Ta-site Ag in amorphous Ni<sub>50</sub>Ta<sub>50</sub>, mean of the per-site values by r2SCAN meta-GGA (remark: this method missed its lab check; a learned potential made the glass; only 2 sites gave a value; sites were chosen for an easy hop of the host's atom) => activation energy of the vacancy hop relative to Ta's own (barrier difference less binding) -0.16 eV